Simulation summary

With HSE06, we obtain for potassium replacing aluminum (KAl) in α-aluminium trifluoride (remark: this charge state isn't settled) a nearest-neighbour K–F distance, charge state -1 of 2.25 Å, an off-center displacement of K (charge state -1) of 0.23 Å, a nearest-neighbour K–F distance, charge state -2 of 2.27 Å and an off-center displacement of K (charge state -2) of 0.01 Å.